single Fe atom on suspended single-layer 1T-HfS2 with one V_S in the top face, TS for passing through the sheet
functional: r2SCAN+rVV10
remark: the spin state depends on the k-mesh
atomic moment of iron by Hirshfeld analysis: 2.46 μ_B
net magnetic moment (spin): 4 μ_B

single Fe atom on Se-deficient freestanding monolayer 1T-HfSe2, with a closest pair of Se atoms removed from the top and bottom surfaces, at its adsorption site
functional: r2SCAN+rVV10
remark: the spin state depends on the k-mesh
atomic moment of iron by Hirshfeld analysis: 2.49 μ_B
net magnetic moment (spin): 0 μ_B